| Formula | Space group | System | Method | Remark | Result |
|---|---|---|---|---|---|
| Ti2VAu | P42/mmc | Zr dopant on a Ti site, 1-in-16 replacement | DFT-PBEsol | - | substitution energy 0.42 eV |
| ordered Ga0.625Al0.375As0.5Sb0.5 | Cm | - | DFT (r2SCAN) | - | lattice constant a 27.40 Å; lattice constant b 4.184 Å; lattice constant c 7.240 Å; β of the conventional cell 95.00 ° |
| L12 Mn3Sb | Pm-3m | (1 1 1)-oriented surface, slab thickness = 8.7 Å | LDA+SOC | - | density of states within about 0.2 eV of the Fermi level 1.304 states/eV per atom; largest spin moment on one atom 2.792 μB; largest orbital moment on one atom, in size 0.031 μB |
| Ti4Mn3Rh | Pmmm | Cu dopant on a Mn site (site 1 of 2), 1-in-12 replacement | r2SCAN+rVV10 | doubtful | density of states within about 0.4 eV of the Fermi level 0.672 states/eV per atom; spin polarisation near the Fermi level -51.06 %; net spin moment of the cell 3.399 μB; largest spin moment on one atom 1.309 μB |
| CeNi2P2 | I4/mmm | neutral P monovacancy, 25-atom supercell, elemental reference states | PET-OMat-S (machine-learned potential) | - | defect formation energy 2.33 eV |
| Zr3Ti2NbN6 | P3m1 | C substituting for N (site 3 of 6), 16.7% C | DFT (LDA) | - | density of states within about 0.4 eV of the Fermi level 0.361 states/eV per atom |
| MnAuAg | I4mm | - | HSEsol | - | net moment 1.43 μB per atom |
| ordered PdIn0.75Al0.25 | P4/mmm | Mg dopant on an In site (next to 1 Al, 5 In and 8 Pd), 1-in-12 replacement | DFT-PBEsol | - | substitution energy -0.64 eV |